{"compound": "trigonal TiSiC2", "space_group": "P3m1, trigonal", "method": "SevenNet-0 (machine-learned potential)", "formation energy [eV/atom]": -0.26}
{"compound": "rhombohedral Li2TaPO6", "space_group": "R3, rhombohedral", "method": "PBE", "formation energy [eV/atom]": -2.32}